Computed values

compound	space group	system	functional	remark	result
hafnium metal	P6_3/mmc, No. 194	interstitial silicon	r²SCAN	-	Si site moment, m(Si) 0 μ_B; V_rel 23.2 Å³; closest Si-Hf contact 2.49 Å
4H-carborundum	-	boron substitutional on carbon next to a silicon vacancy, on a hexagonal Si lattice site and a quasi-cubic C lattice site, total spin moment 0 μB in the +3 charge state and 1 μB in the +2 charge state	r²SCAN	it has rearranged away from the named sites; the spin is unsure; may be a broken-symmetry spin state; one charge is never the lowest (negative U); such values missed their lab check	PL FWHM (0 K, electron capture, initial charge +3) 0.34 eV
(110) face of bare tantalum	-	ordered monolayer of C6H6O (R-OH → RO* + ½ H2, R = phenyl)	optB88-vdW on rev-vdW-DF2 geometries	this kind of calculation missed its lab check; at one density or more, a ring has leant over, and binds through its carbons	most favourable monolayer density in terms of energy per molecule (of 3.72, 4.35 and 5.21) 3.72 molecules/nm²
a-SiO2 capped with 2.1 trimethylsiloxy and 2.1 OH groups per nm²	-	F atom (in C2HF3O2; bonded to C; one of 3 alike) of reacted CF3COOH (turned into C3H4F3O2 (with CH3 from the slab, on Si)), 0.69 nm⁻² coverage	PBEsol ΔSCF on r²SCAN+rVV10 geometries	its lab check passed, but had no case like this; one small patch, and a learned potential made the glass; the surface is metastable, as it has a lower form; other products may be lower	F 1s binding energy (referenced to the vacuum level of the adsorbate-free surface, calibrated to one measured line) 692.90 eV
amorphous InGaZnO4 (cooled at 270 K/ps)	-	O atom (bonded to 2 In and 1 Ga; 3.38 Å from the defect) at an O vacancy with one H 4.6 Å away (charge +1; as H on metal; the missing O was bonded to 1 In and 3 Zn; the metals nearest to the vacant site are Zn at 1.9 Å, Zn at 2.3 Å, In at 2.6 Å, Zn at 2.9 Å and Ga at 3.2 Å)	HSE06 on r²SCAN geometries	such values missed their lab check; a learned potential made the glass; includes a lasting rearrangement of the glass	¹⁷O C_Q 2.48 MHz
cyclo[C(O)CHCH2CHCHCHCHCH]* → cyclo[C(O)CCH2CHCHCHCHCH]* + H* on Rh(100)	-	-	RPBE//rev-vdW-DF2	not checked against measurements	energy of reaction with all species adsorbed separately 0.60 eV
single Mn adatom on monolayer MoTe2	-	-	HSE06+D3(BJ)//r²SCAN+rVV10	the same calculation in r2SCAN+rVV10 missed its lab check on metal adatoms	Eb of the adatom relative to the free atom (negative = bound) -0.941 eV
product complex (PC) for the silylation NbBr5(g) + Si2Cl6(g) → Nb(SiCl3)Br4(g) + SiBrCl3(g)	-	2S+1 = 1	r²SCAN-D4//ωB97X-D3(BJ)	not checked against measurements	ΔH(298 K) relative to separated reactants 11.0 kJ mol⁻¹